{"formula": "Ni2PdPtMn2", "sg": "P4/mmm", "case": "under an applied pressure of 2 GPa", "xc": "DFT-PBEsol", "V/N [Å^3/atom]": 13}
{"formula": "TiTe3", "sg": "P21/m", "xc": "MS1", "remark": "doubtful: it includes the strain energy of another functional's geometry", "heat of formation [eV/atom]": -0.5}
{"formula": "UNaF6", "sg": "R-3", "xc": "DFT-PBEsol", "heat of formation [eV/atom]": -3.3}
{"formula": "ScCu4Sb2", "sg": "P42/mnm", "xc": "PET-OMat-S (machine-learned potential)", "heat of formation [eV/atom]": -0.2}
{"formula": "SrLaAsSe", "sg": "R3m", "xc": "DFT-HSE06", "V/N [Å^3/atom]": 30}
{"formula": "Ruddlesden-Popper Sr2SnO4", "sg": "I4/mmm", "case": "-3% uniaxial strain along [110]", "xc": "DFT-PBEsol", "V/N [Å^3/atom]": 15}
{"formula": "Ba2UZnO6", "sg": "Fm-3m", "xc": "DFT-r2SCAN", "V/N [Å^3/atom]": 15}
{"formula": "Pt4LiCa2Ge3", "sg": "P-4m2", "xc": "MS-B86bl", "calculated band gap [eV]": 0.0}
{"formula": "high-pressure clinoenstatite (MgSiO3)", "sg": "C2/c", "case": "+5.4% shear deformation between [001] and [010]", "xc": "DFT-r2SCAN", "remark": "doubtful", "reciprocal of the direction-averaged inverse hole effective mass [mₑ]": 2.648}
{"formula": "Co3PtNbTa", "sg": "R3m", "xc": "MACE-MPA-0 (machine-learned potential)", "remark": "without LO-TO splitting", "highest phonon wavenumber at q = 0 (without LO–TO splitting) [1/cm]": 311}
{"formula": "C4H7BrClNS2", "sg": "Cc", "xc": "DFT-PBEsol", "reciprocal of the direction-averaged inverse hole effective mass [mₑ]": 2.331}
{"formula": "CuNiRh4", "sg": "P3m1", "xc": "TM", "V/N [Å^3/atom]": 13}
{"formula": "ordered Sn0.5Ge0.5S0.5Se0.5", "sg": "P2/m", "xc": "LAK", "remark": "doubtful: it includes the strain energy of another functional's geometry", "heat of formation [eV/atom]": -0.1}
{"formula": "BaNa2SiS3Se", "sg": "P1", "xc": "DFT-PBEsol", "remark": "doubtful: it relaxed to a cell whose proportions differ from the given one's by over 8%", "median energy of optical excitations [eV]": 6.087}
{"formula": "SnPb2S3", "sg": "Pmmn", "case": "(001) plane strained biaxially by -1%", "xc": "DFT-HSE06", "calculated band gap [eV]": 1.2}
{"formula": "Zr3NO", "sg": "R-3", "xc": "DFT-r2SCAN", "V/N [Å^3/atom]": 14}
{"formula": "Li2O", "sg": "P42/mnm", "xc": "MACE-MPA-0 (machine-learned potential)", "shear modulus (VRH average) [GPa]": 30.54, "Young's modulus E in the Hill approximation [GPa]": 78.92, "C11 [GPa]": 71.37, "C12 [GPa]": 63.28, "C13 [GPa]": 36.96, "C33 [GPa]": 167.5, "experiment": "Li2O (Fm-3m): Young's modulus = 140 GPa (ceramic)"}
{"formula": "SnSi2C3", "sg": "P3m1", "xc": "r²SCAN+rVV10", "calculated band gap [eV]": 0.0}
{"formula": "InPtHf", "sg": "P-62m", "xc": "DFT-r2SCAN", "D(E) averaged from about 0.2 eV below to about 0.2 eV above EF [states/eV per atom]": 0.241}
{"formula": "ordered In0.5Ga0.25Al0.25Sb0.5As0.5", "sg": "Cm", "case": "uniaxially strained by +1.6% along [001]", "xc": "PET-OMat-S+D3(BJ) (machine-learned potential)", "energy difference ΔE with respect to the unstrained lattice [meV atom⁻¹]": 1.500, "uniaxial stress (tension positive) [GPa]": 1.068}
{"formula": "ordered In0.75Ga0.25Te0.5Se0.5", "sg": "R3m", "case": "(0001) plane strained biaxially by +1.2%", "xc": "HLE17", "calculated band gap [eV]": 0.3}
{"formula": "CsLaSTe", "sg": "R3m", "xc": "SevenNet-0 (machine-learned potential)", "heat of formation [eV/atom]": -1.7}
{"formula": "double perovskite TaLa2LiO6", "xc": "DFT-r2SCAN", "V/N [Å^3/atom]": 13}
{"formula": "Mg2N2S", "sg": "C2/m", "xc": "DFT-r2SCAN", "D(E) averaged from about 0.4 eV below to about 0.4 eV above EF [states/eV per atom]": 0.355}
{"formula": "Al4InN2P3", "sg": "R3m", "case": "(0001) plane strained biaxially by +2%", "xc": "vdW-DF", "remark": "doubtful: the gap is so narrow that the bands may be crossed or inverted", "calculated min. direct gap [eV]": 0.108}
{"formula": "Re2HfS3Se2Te", "sg": "Cm", "case": "biaxially strained by -2.4% in the (001) plane, cell otherwise fixed", "xc": "PBE0", "remark": "doubtful: the step to a band edge, which was taken from another method's bands, may not hold here", "calculated band gap [eV]": 1.7}
{"formula": "Zn5HgTe6", "sg": "P3m1", "xc": "DFT (LDA)", "reciprocal of the direction-averaged inverse hole effective mass [mₑ]": 0.175}
{"formula": "Zr3MgN", "sg": "Pm-3m", "xc": "DFT-HSE06", "D(E) averaged from about 0.2 eV below to about 0.2 eV above EF [states/eV per atom]": 0.346}
{"formula": "Fe2NaSb2", "sg": "I4/mmm", "xc": "DFT-PBEsol", "remark": "without LO-TO splitting", "highest phonon wavenumber at q = 0 (without LO–TO splitting) [1/cm]": 277}
{"formula": "NbWCd2N4", "sg": "P-6m2", "case": "under an applied pressure of 7.5 GPa", "xc": "DFT-r2SCAN", "volume change [%]": -3.030}
{"formula": "AlCu6Ni", "sg": "P4/mmm", "xc": "DFT-PBEsol", "heat of formation [eV/atom]": -0.1}
{"formula": "ZnCoHfSc", "sg": "P4mm", "xc": "MACE-MPA-0 (machine-learned potential)", "shear modulus (VRH average) [GPa]": 44.34, "Young's modulus E in the Hill approximation [GPa]": 114.3, "C11 [GPa]": 144.7, "C12 [GPa]": 61.32, "C13 [GPa]": 66.37, "C33 [GPa]": 136.9}